Compound; System; Theory; Bader partial charge on the reacting W atom in the transition-state structure [e]; Bader partial charge on the reacting Ta atom in the transition-state structure [e]; Bader partial charge on the reacting N atom in the transition-state structure [e]
clean (110) facet of W; "reaction Ta(NMe2)5 → Ta(NMe2)4* + NMe2* (Ta(NMe2)5 = pentakis(dimethylamido)tantalum) at a full inhibitor layer of acetylacetone (enol) (bound by Hacac → C5H7O2* + ½ H2; 2.7 per nm²), less one molecule per cell,, 1.48 nm² cell"; r2SCAN+rVV10; 0.24; 2.53; -1.14